{"formula": "KCaPrBr6", "sg": "#163", "xc": "r2SCAN+rVV10", "remark": "4f levels left out", "computed E_gap [eV]": 4.7}
{"formula": "potassium iodate (KIO3)", "sg": "#146", "xc": "HSE06 hybrid DFT", "computed E_gap [eV]": 4.1, "lab value": "KIO3 (P1): optical gap 4.02 eV (single crystal, 298 K, optical absorption edge)"}
{"formula": "FeTc2O8", "sg": "#12", "xc": "HSE06 hybrid DFT", "computed E_gap [eV]": 0.6}
{"formula": "Sb3AsSe6", "sg": "#11", "xc": "HSE06 hybrid DFT", "computed E_gap [eV]": 0.4}
{"formula": "MnHfCl6", "sg": "#148", "xc": "HSE06 hybrid DFT", "computed E_gap [eV]": 4.5}
{"formula": "Ba4Se3", "sg": "R-3m", "xc": "HSE06 hybrid DFT", "computed E_gap [eV]": 0.0}
{"formula": "Tl4PuCl7", "sg": "#12", "xc": "HSE06 hybrid DFT", "computed E_gap [eV]": 3.6}
{"formula": "TlCu3S2", "sg": "C2/m", "xc": "HSE06 hybrid DFT", "computed E_gap [eV]": 1.1}